{"compound": "tetragonal YOCl", "space_group": "P4/nmm", "system": "Zr substituting for Y, 1 in 8", "method": "DFT-PBEsol", "remark": "doubtful: it includes the strain energy of another functional's geometry", "substitution energy E_sub [eV]": 2.8}
{"compound": "rock-salt ZnO", "space_group": "Fm-3m", "system": "(110) surface, 9.0 Å film", "method": "hybrid DFT (HSE06)", "calculated minimum direct energy gap [eV]": 1.550, "expt.": "bulk ZnO (P63mc): band gap 3.2 eV (bulk)"}
{"compound": "Si3CGe2", "space_group": "#156", "system": "neutral C antisite on the Si site (C_Si) (next to 4 Ge), 24-atom simulation cell", "method": "DFT-PBEsol", "average nearest-neighbor outward relaxation at the defect site [Å]": -0.269, "maximum atomic displacement in the host lattice [Å]": 0.325}
{"compound": "SiGe", "space_group": "#24", "method": "DFT (r2SCAN)", "calculated widest gap in the density of states around EF [eV]": 0.649, "calculated occupied-unoccupied gap [eV]": 0.649, "expt.": "Si0.5Ge0.5 (alloy, amorphous): optical gap 1.45 eV (film, hydrogenated a-Si,Ge:H, about 50 at.% Ge, glow discharge, Tauc plot)"}